An O atom (bonded to 2 In and 1 Zn; 3.03 Å from the defect) at an O vacancy holding one H (charge +1; as H on metal; the missing O was bonded to 1 In, 1 Ga and 1 Zn; nearest metals In at 1.9 Å, Ga at 2.3 Å, Zn at 2.4 Å, In at 2.8 Å and In at 3.4 Å) in amorphous InGaZnO4 was studied in r²SCAN (remark: not checked against measurements; a learned potential made the glass; without the cell's charged background, about 0.2 eV higher per unit of positive charge; with the core hole its sign may differ), where its initial-state ΔBE(O 1s) vs. the O mean in the defect-free film equals -0.25 eV and its initial-state chemical shift of the O 1s XPS binding energy from the same atom's defect-free value equals 0.30 eV.